DFT results

gas-phase reaction Se(OiPr)2 + H2O → Se(OH)(OiPr) + iPrOH
functional: CCSD(T)//PBE0-D3(BJ)
remark: not checked against measurements; the barrier from the reactants' complex may be much higher
ΔH‡ (298 K), one step, relative to separated reactants: 126.0 kJ/mol

gas-phase reaction In(NMe2)3 + H2O → In(NMe2)2(OH) + HNMe2
functional: r2SCAN-D4//PBE0-D3(BJ)
remark: not checked against measurements; the saddle lies below the separated products; the reactants first form a complex; the barrier from the reactants' complex may be much higher
ΔH‡ (298 K), one step, relative to separated reactants: -57.3 kJ/mol

gas-phase reaction SiF2(CH3)2 → SiF(CH2)(CH3) + HF
functional: ωB97M(2)//PBE0-D3(BJ)
remark: the same calculation in ωB97M-V missed its lab check on main-group barriers; the saddle lies below the separated products
single-step activation enthalpy at 298 K: 367.8 kJ/mol

gas-phase ligand exchange Mo(CH2CHCH2)Cp(CO)2 + SiH2Cl2 → MoCpCl(CO)2 + SiH2ClCH2CHCH2
functional: r2SCAN-D4//ωB97X-D3(BJ)
remark: not checked against measurements; part of the path wasn't followed, so the barrier may be higher
singlet TS enthalpy relative to isolated reactants (T = 298 K): 143.0 kJ/mol

the gas-phase reaction AlH(CH3)F → Al(CH3) + HF
functional: ωB97M-V//PBE0-D3(BJ)
remark: this method missed its lab check on main-group barriers
single-step activation enthalpy at 298 K: 323.9 kJ/mol

gas-phase reaction SnH3(NMe2) → SnH2 + HNMe2
functional: r2SCAN-D4//PBE0-D3(BJ)
remark: not checked against measurements
single-step enthalpy barrier at 298 K: 161.1 kJ/mol

gas-phase reaction AlHMe2 + NH3 → AlMe2(NH2) + H2
functional: r2SCAN-D4//PBE0-D3(BJ)
remark: not checked against measurements; the barrier from the reactants' complex may be much higher
ΔH‡ (298 K), one step, relative to separated reactants: -19.5 kJ/mol

gas-phase addition reaction of WOF4 with H2 giving WH(OH)F4
functional: PBE0-D3(BJ)//ωB97X-D3(BJ)
remark: not checked against measurements
singlet TS enthalpy relative to isolated reactants (T = 298 K): 182.1 kJ/mol

the gas-phase reaction Mg(iPr-amd)2 + H2O → Mg(OH)(iPr-amd) + HiPr-amd, iPr-amd: N,N'-diisopropylacetamidinato
functional: r2SCAN-D4//ωB97M-V
remark: not checked against measurements; the saddle lies below the separated products; the reactants first form a complex; a lower saddle may have been missed; the barrier from the reactants' complex may be much higher
ΔH‡ (298 K), one step, relative to separated reactants: -49.6 kJ/mol

the gas-phase protolysis BBr3 + HCOOH → BBr2OCHO + HBr
functional: PBE0-D3(BJ)//ωB97X-D3(BJ)
remark: the same calculation in ωB97M-V missed its lab check on activation energies; the saddle lies below the separated products
singlet TS enthalpy relative to isolated reactants (T = 298 K): -20.1 kJ/mol

gas-phase reaction Cu(dmap)2 → Cu(CH3N(CH2)CH2CH(CH3)O) + Hdmap, Hdmap: 1-dimethylamino-2-propanol, dmap: 1-dimethylamino-2-propoxide
functional: PBE0-D3(BJ)
remark: the same calculation in ωB97M-V missed its lab check on main-group barriers; the saddle lies below the separated products
single-step activation enthalpy at 298 K: 187.5 kJ/mol
entropy of activation at 298 K and 1 bar for a single step: -2 J/(mol K)

the gas-phase reaction Fe(acac)3 + HF → FeF(acac)2 + Hacac, acac: acetylacetonato
functional: PBE0-D3(BJ)//ωB97M-V
remark: not checked against measurements; a ground state's spin is unsure; the barrier from the reactants' complex may be much higher
ΔH‡ (298 K), one step, relative to separated reactants: 27.8 kJ/mol

gas-phase reaction Hf(MeCp)2Me(OMe) + HF → Hf(MeCp)2F(OMe) + CH4
functional: CCSD(T)//PBE0-D3(BJ)
remark: not checked against measurements; the barrier from the reactants' complex may be much higher
ΔH‡ (298 K), one step, relative to separated reactants: 13.0 kJ/mol

gas-phase reaction RhF6 + N2H4 → Rh(NH2NH)F5 + HF
functional: PW6B95-D3(BJ)//ωB97X-D3(BJ)
remark: the same calculation in ωB97M-V missed its lab check on activation energies
transition-state enthalpy relative to the free reactants at 298 K for the quartet pathway: -185.3 kJ/mol

gas-phase reaction SiCl3OC(CH3)(CHC(CH3)(O)) → CH3C(O)CHCCH2 + SiCl3OH
functional: optB88-vdW//PBE0-D3(BJ)
remark: the same calculation in ωB97M-V missed its lab check on main-group barriers
single-step activation enthalpy at 298 K: 276.3 kJ/mol

gas-phase reaction Mo(NtBu)2(NMe2)2 + SiH4 → Mo(NtBu)2H(NMe2) + SiH3(NMe2)
functional: ωB97M-V
remark: not checked against measurements; a lower saddle may have been missed
ΔH‡ (298 K), one step, relative to separated reactants: 41.7 kJ/mol
ΔG^‡ at 298 K, 1 bar for one step, referenced to isolated reactants: 96 kJ/mol
ΔG^‡ at 500 K, 1 bar for one step, referenced to isolated reactants: 132 kJ/mol
ΔG^‡ at 700 K, 1 bar for one step, referenced to isolated reactants: 168 kJ/mol
single-step activation entropy from isolated reactants at T = 298 K, p = 1 bar: -182 J/(mol K)